crystal & symmetry & functional & bulk modulus K [GPa] \\
\hline
CaAg2SnGe & Cmcm & PET-OMat-S (machine-learned potential) & 55 \\